molybdenum (Mo) (#229), freestanding 1.1 nm (100) film, slab of 7 atomic layers, ordered H adlayer (10.1 atoms/nm²) on the top surface
functional: RPBE on rescaled r²SCAN geometries
remark: not checked against measurements
adsorption energy per H atom (against ½ H2, negative if bound, without zero-point energy): -0.52 eV

iridium (Ir) (#225), freestanding 1.09 nm (110) film, slab of 8 atomic layers, ordered H adlayer (9.5 atoms/nm²) on the top surface
functional: RPBE on rescaled r²SCAN geometries
remark: not checked against measurements
adsorption energy per H atom (against ½ H2, negative if bound, without zero-point energy): -0.47 eV

NiSi (Pnma), free-standing 0.67 nm thick (010) film, 4 atomic layers, with 3.5 H atoms/nm² adsorbed in an ordered layer on the top face
functional: RPBE on rescaled r²SCAN geometries
remark: not checked against measurements
adsorption energy per H atom (against ½ H2, negative if bound, without zero-point energy): -0.35 eV

cobalt disilicide (CoSi$_2$) (#225), freestanding 3.07 nm (111) film, 30-atomic-layer slab, Si-terminated on both sides, unrelaxed spacing of 0.77 Å to the subsurface Co layer, ordered H adlayer of 8.2 atoms/nm² on the top surface
functional: RPBE on rescaled r²SCAN geometries
remark: not checked against measurements
adsorption energy per H atom (against ½ H2, negative if bound, without zero-point energy): -0.17 eV

scandium trialuminide (Al$_3$Sc) (#221), freestanding 1.02 nm (100) film, 5 atomic layers, Al-terminated on both sides, ordered H adlayer of 6 atoms/nm² on the top surface
functional: PBEsol on rescaled r²SCAN geometries
remark: not checked against measurements
adsorption energy per H atom (against ½ H2, negative if bound, without zero-point energy): -0.07 eV